Calculated properties

crystal & method & remark & result \\
\hline
the Σ3 (55-4)/(-1-18)[1-10] asymmetric tilt grain boundary in bcc Mo & RPBE & the same calculation in r2SCAN missed its lab check & σ$_{GB}$ (grain boundary energy) 1.052 J/m^2 \\
Σ57 (445)[1-10] symmetric tilt grain boundary in CsCl-type RuAl & RPBE & not checked against measurements & σ$_{GB}$ (grain boundary energy) 1.457 J/m^2 \\
Σ19 (116)[1-10] symmetric tilt grain boundary in rock-salt TiN & r2SCAN & not checked against measurements & grain boundary formation energy 2.495 J/m^2; ΔV/A 1.20 Å \\
Σ67 (972)[-111] symmetric tilt grain boundary in bcc W & PBEsol & the same calculation in r2SCAN missed its lab check & σ$_{GB}$ (grain boundary energy) 2.530 J/m^2 \\
($\bar{1}$ 5 $\bar{4}$)/($\bar{1}$ 2 $\bar{1}$) asymmetric tilt grain boundary with a 19.1° misorientation about [111] in fcc Cu & RPBE & not checked against measurements; a lower structure may exist; sensitive to the k-points; may depend on the cell's size & grain boundary formation energy 0.74 J/m^2 \\
(214) twin grain boundary in C11b MoSi$_2$ & RPBE & not checked against measurements & σ$_{GB}$ (grain boundary energy) 1.916 J/m^2 \\
Σ15 (5-12)[11-2] symmetric tilt grain boundary in diamond-cubic C & r2SCAN & not checked against measurements; a lower structure may exist & σ$_{GB}$ (grain boundary energy) 4.534 J/m^2; ΔV/A 0.20 Å \\
the Σ15 (5-12)[11-2] symmetric tilt grain boundary in fcc Au & r2SCAN & this method missed its lab check & grain boundary formation energy 0.417 J/m^2; ΔV/A 0.31 Å \\
the Σ43 (335)[1-10] symmetric tilt grain boundary in rock-salt TaC & RPBE & not checked against measurements & σ$_{GB}$ (grain boundary energy) 2.014 J/m^2 \\
symmetric Σ57 (774) tilt boundary about [1$\bar{1}$0] in bcc-Nb & PBEsol & the same calculation in r2SCAN missed its lab check & σ$_{GB}$ (grain boundary energy) 1.321 J/m^2 \\
Ir (FCC) Sigma 13 (431) STGB with tilt axis [$\bar{1}$11] & RPBE & the same calculation in r2SCAN missed its lab check & σ$_{GB}$ (grain boundary energy) 1.698 J/m^2 \\
Σ33(714)[11$\bar{2}$] symmetric tilt GB in fcc Al & PBEsol & the same calculation in r2SCAN missed its lab check & σ$_{GB}$ (grain boundary energy) 0.565 J/m^2 \\
asymmetric 43.1° grain boundary (3 -15 5)/(13 -9 3) (Σ37) in CsCl-type NiAl & r2SCAN & not checked against measurements & grain boundary formation energy 1.38 J/m^2 \\
Σ3 (111)[1-10] symmetric tilt grain boundary in CsCl-type RhAl & r2SCAN & not checked against measurements & σ$_{GB}$ (grain boundary energy) 1.666 J/m^2; ΔV/A 0.40 Å \\
the Σ17 (530)[001] symmetric tilt grain boundary in diamond-cubic Si & HSE06 & not checked against measurements & σ$_{GB}$ (grain boundary energy) 0.638 J/m^2 \\
symmetric tilt boundary on the (11$\bar{2}$3) plane of hcp osmium, rotation axis [1$\bar{1}$00] & r2SCAN & this method missed its lab check & grain boundary formation energy 2.345 J/m^2; ΔV/A 0.31 Å \\
Σ5 (210)[001] symmetric tilt grain boundary in diamond-cubic Ge & PBEsol & not checked against measurements & σ$_{GB}$ (grain boundary energy) 0.299 J/m^2 \\
(321) twin boundary in θ-CuAl2 & PBEsol & not checked against measurements & σ$_{GB}$ (grain boundary energy) 0.421 J/m^2 \\
the Σ11 (113)[1-10] symmetric tilt grain boundary in rock-salt ZrN & r2SCAN & not checked against measurements & grain boundary formation energy 2.078 J/m^2; ΔV/A 0.86 Å \\
the Σ17 (530)[001] symmetric tilt grain boundary in CsCl-type IrAl & RPBE & not checked against measurements & σ$_{GB}$ (grain boundary energy) 1.281 J/m^2 \\
asymmetric 74° grain boundary (-2 -8 5)/(6 -2 9) in L10 TiAl & PBEsol & not checked against measurements; a lower structure may exist; sensitive to the k-points & grain boundary formation energy 0.8 J/m^2 \\
Σ19 (331)[1-10] symmetric tilt grain boundary in fcc Rh & r2SCAN & this method missed its lab check & grain boundary formation energy 1.284 J/m^2; ΔV/A 0.28 Å \\
(21$\bar{3}$3) twin boundary in hexagonal close-packed ruthenium & r2SCAN & this method missed its lab check & grain boundary formation energy 1.919 J/m^2; ΔV/A 0.26 Å \\
Σ3 (110) twist grain boundary in fluorite CoSi2 & PBEsol & not checked against measurements; may include another fault beside the boundary; a lower structure may exist & σ$_{GB}$ (grain boundary energy) 0.671 J/m^2 \\
(104)[010] STGB in C11b WSi$_2$ & r2SCAN & not checked against measurements & σ$_{GB}$ (grain boundary energy) 1.870 J/m^2; ΔV/A 0.22 Å \\
asymmetric 22.6° grain boundary (13 -11 3)/(7 13 -9) (Σ13) in fluorite NiSi2 & RPBE & not checked against measurements & grain boundary formation energy 0.85 J/m^2 \\
the (20-23) twin boundary in WC-type WC & PBEsol & not checked against measurements & σ$_{GB}$ (grain boundary energy) 3.302 J/m^2 \\
the (113) twin boundary in MnP-type NiSi & r2SCAN & not checked against measurements & grain boundary formation energy 0.99 J/m^2; ΔV/A 0.18 Å \\
asymmetric 35.4° grain boundary (1 -4 1)/(-11 -4 5) (Σ27) in CsCl-type ScAl & RPBE & not checked against measurements; a lower structure may exist; may depend on the cell's size & grain boundary formation energy 0.6 J/m^2 \\
the Σ3 (22-1)/(001)[1-10] asymmetric tilt grain boundary in rock-salt MgO & PBEsol & not checked against measurements & σ$_{GB}$ (grain boundary energy) 2.311 J/m^2 \\
Σ73 (1 1 12)[1-10] symmetric tilt grain boundary in bcc Ta & RPBE & the same calculation in r2SCAN missed its lab check & σ$_{GB}$ (grain boundary energy) 0.914 J/m^2 \\
the (201) twin boundary in monoclinic HfO2 & r2SCAN & not checked against measurements & σ$_{GB}$ (grain boundary energy) 1.591 J/m^2; ΔV/A 0.43 Å \\